Computed values

At the rev-vdW-DF2 level, W3SnS6Se2 in Pm (+3% biaxial strain in (001), no Poisson relaxation) shows an electronic density of states near the Fermi level (within about 0.4 eV) of 0.185 states/eV per atom.
At the PBEsol level, ordered In0.375Al0.625N in Cm shows an E_form of -0.84 eV per atom.
According to PBE+D3(BJ), ordered Sn0.5Ge0.5Se2 in P-3m1 has a lattice parameter a of 3.774 Å, a c-axis lattice parameter of 22.84 Å, a mass per unit volume of 5.978 g/cm^3 and an average nearest-neighbor distance ⟨dNN⟩ of 2.670 Å.
According to PBE, rhombohedral silver bismuth selenide (remark: doubtful: it includes the strain energy of another functional's geometry) has an E_form of -0.24 eV per atom. Experiment gives AgBiSe2 (P-3m1) a formation enthalpy of -94.1 kJ/mol, or -0.244 eV/atom (298 K, EMF).